{"compound": "bare monoclinic HfO2(001) substrate", "system": "ordered monolayer of the alcohol C8H18O (R-OH → RO* + H*, R = octyl, H* on a surface anion), 3.79 molecules/nm², 1 per cell", "method": "r2SCAN+rVV10 on rev-vdW-DF2 geometries", "remark": "this kind of calculation missed its lab check; such changes were mostly too negative", "Φ_coated − Φ_uncoated (step in E_vac at zero band bending) [eV]": -1.39}